| formula | symmetry | functional | result |
|---|---|---|---|
| intermetallic YMnGa6 | No. 123 | DFT-r2SCAN | modulus of elasticity in shear 47.5 GPa; E-modulus 119 GPa; Poisson's ratio 0.25; volumetric mass density 6.46 g/cm³; bulk modulus −V(∂P/∂V) 80.0 GPa; universal anisotropic index 0.02 |
| Cr2CAs | No. 194 | DFT-r2SCAN | ρλ figure of merit along the worst transport axis 18.8 ×10⁻¹⁶ Ω m² |
| Sc7SnS5 (scandium tin sulfide) | No. 63 | DFT-r2SCAN | incompressibility 97 GPa |
| intermetallic Ca8Rh3Pd2 | No. 65 | DFT-r2SCAN | zz component of the Pd electric-field-gradient tensor in its principal axis system -4.03 ×10²¹ V/m²; EFG asymmetry (Pd) 0.03; Pd quadrupolar coupling constant CQ (absolute value) 64.3 MHz; maximum palladium nuclear quadrupole resonance (NQR) frequency 19.3 MHz |
| LaThTaN4 (lanthanum thorium tantalum nitride) | No. 107 | DFT-r2SCAN | electron DOS effective mass 0.91 m0; Nc at 300 K 2.2e+19 cm^-3; splitting between the lowest and second-lowest conduction bands 0.42 eV; mh* 0.79 m0; hole density-of-states effective mass 2.7 m0; effective density of states at the valence band edge at 300 K 1.1e+20 cm^-3 |
| Na3Bi2CrSe6 | C2/m | r2SCAN+rVV10 | effective density of states at the valence band edge at 300 K 5.9e+19 cm^-3; energy separation to the next valence band of the same spin 0.16 eV; energy separation between the spin-up and spin-down valence-band maxima 0.02 eV |
| SrPuO2(TeO3)2 | No. 12 | r2SCAN+rVV10 | zz component of the Sr electric-field-gradient tensor in its principal axis system 10.4 ×10²¹ V/m²; EFG asymmetry (Sr) 0.77; Sr quadrupolar coupling constant CQ (absolute value) 76.7 MHz; maximum strontium nuclear quadrupole resonance (NQR) frequency 12.1 MHz; zz component of the Te electric-field-gradient tensor in its principal axis system -48.7 ×10²¹ V/m²; EFG asymmetry (Te) 0.28 |
| intermetallic Y3Co2Pd | No. 123 | DFT-r2SCAN | avg. Im ε_inter for λ from 800 to 2500 nm 14 |